Calculations on the (001) facet of NbAlO3 (P21, No. 4) with DFT-r2SCAN yield a surface energy of 1.57 J/m².

Calculations on the (210) facet of NiZrSb (Pnma, No. 62) (non-spin-polarized) with DFT-r2SCAN yield a surface energy of 1.34 J/m².

Calculations on the (010) facet of B5C2N5 (Cm, No. 8) with DFT-r2SCAN yield a surface energy of 3.75 J/m².

With DFT-r2SCAN, we obtain for the (112) facet of Be2BPN4 (I-4, No. 82) a surface energy of 2.89 J/m².

With DFT-r2SCAN, we obtain for the (100) surface of sulvanite Cu3NbS4 (P-43m) a surface energy of 0.49 J/m².

With DFT-r2SCAN, we obtain for the (010) facet of Be15ZnSe16 (C2/m, No. 12) (remark: perhaps lowered by a distortion) a surface energy of 0.00 J/m².

Calculations on the (11-20) facet of Pt2MgSi (P63/mmc, No. 194) with DFT-r2SCAN yield a surface energy of 1.38 J/m².

With DFT-r2SCAN, we obtain for the (121) facet of AlGaZnO4 (Imma, No. 74) (remark: may be polar) a surface energy of 1.73 J/m².

With DFT-r2SCAN, we obtain for the (10-10) facet of Ru7TaTi6 (R-3, No. 148) a surface energy of 2.84 J/m².

Calculations on the (10-14) facet of Ca3GeO (R-3m, No. 166) with DFT-r2SCAN (remark: may be polar) yield a surface energy of 0.95 J/m².

With DFT-r2SCAN, we obtain for the (01-12) facet of LaLuB2O6 (R-3, No. 148) a surface energy of 0.92 J/m².

Calculations on the (210) surface of InAlSb2 (Pna21) with r²SCAN+rVV10 yield a surface energy of 0.58 J/m².